First-principles data

* calcite-type FeBO3 in R-3c, r2SCAN+U relaxed structure: PBEsol with its own U and V spin magnetic moment of Fe 3.99 Bohr magnetons [measured: ordered moment = 4.7 μB (for Fe, 77 K)]